hybrid DFT (HSE06) run on α-quartz SiO2 (No. 154), C–F defect pair (C_{Si}–F_{i}) (remark: C_Si–F_i can rearrange into a lower defect; F_i can rearrange into a lower defect) finished: binding energy (positive if they attract) (C_Si(0) + F_i(-1) + e⁻ → C_Si–F_i(-2)) = -0.63 eV
DFT (r2SCAN) run on Ba2Mg17 (R-3m), (10-11) surface, ending in Mg over BaMg2 and, on the other side, ending in BaMg2 over 2 Mg finished: mean surface energy = 0.66 J/m², mean tensile surface stress averaged over directions = 0.1 N/m
r2SCAN+rVV10 run on mackinawite (FeS) (P4/nmm), (001) surface, ending in S over 2 Fe finished: outer atoms move out from slab middle (S) = 0.03 Å
DFT (r2SCAN) run on CaCu2Si2 (I4/mmm), (101) surface, ending in half a plane of Ca over Cu finished: surface energy = 1.29 J/m2
DFT (r2SCAN) run on kesterite SnBeCu2Se4(103), outermost layer Se, subsurface Be, from the bulk band edges finished: ionization energy = 5.48 eV
DFT (r2SCAN) run on CsCl-type ZnLa(110) (No. 221), outermost layer ZnLa, subsurface ZnLa finished: surface energy = 0.83 J/m2
DFT (r2SCAN) run on Si, interstitial W (W_{i}) diffusion, diamond-cubic, net charge 0 (remark: At the highest saddle the closed shell isn't the lowest electronic state; If the spin changes on the way, to 2 unpaired electrons, the barrier in r2SCAN could be as low as 2.33 eV; If the spin changes on the way, to 2 unpaired electrons, the barrier in HSE06 could be as low as 2.27 eV; If the spin changes on the way, to 4 unpaired electrons, the barrier in r2SCAN in the smaller cell could be as low as 2.49 eV) finished: migration barrier (in all three dimensions) = 2.67 eV
r2SCAN+rVV10 with HSE06 band edges run on black P, Li interstitial finished: transition level above valence band (+1/0) = 0.38 eV, transition level below conduction band (+1/0) = 0.02 eV
r2SCAN+U run on Mn2Sc2O7 (Fd-3m), (110) surface, ending in half a plane of O over half a plane of MnSc, half a plane of O and MnScO3, from the bulk band edges finished: electron affinity = 4.95 eV
DFT (r2SCAN) run on Sr2BaO3(10-10) (No. 164), outermost layer half a plane of BaO, subsurface SrO, from the bulk band edges finished: ionization energy = 3.78 eV
DFT (r2SCAN) run on Ga2MgSiAs4(110) (No. 121), outermost layer As, subsurface 2 Ga, from the bulk band edges finished: electron affinity = 4.25 eV
DFT (r2SCAN) run on AlRhLi2(100) (No. 216), outermost layer half a plane of LiAl, subsurface LiRh finished: surface energy = 1.42 J/m2
hybrid DFT (HSE06) run on rhombohedral TiBaO3 (No. 160), Cu interstitial (remark: further charges may be stable) finished: zero phonon line (hole capture at charge +1) = 2.67 eV, relaxation energy (hole capture at charge +1) = 1.41 eV, emission peak if radiative (hole capture at charge +1) = 1.26 eV, emission width at 300 K (hole capture at charge +1) = 0.75 eV
hybrid DFT (HSE06) run on AlN(100) (No. 136), outermost layer AlN, subsurface AlN, from the bulk band edges finished: electron affinity = 1.43 eV; vs measured: AlN (P63mc): electron affinity = 1.9 eV
DFT (r2SCAN) run on Co2Tb2I(0001) (No. 194), outermost layer I, subsurface Tb and, on the other side, outermost layer Tb, subsurface Co finished: mean surface energy = 0.47 J/m², mean tensile surface stress averaged over directions = 0.3 N/m
r2SCAN+rVV10 with HSE06 band edges run on Sr5SeS4 (No. 12), substitutional N impurity at the Se site, under the most favorable growth conditions for the defect finished: formation energy with Fermi level at valence band top (charge +1) = 0.82 eV, formation energy with Fermi level at valence band top (charge 0) = 1.43 eV, formation energy with Fermi level at valence band top (charge -1) = 3.11 eV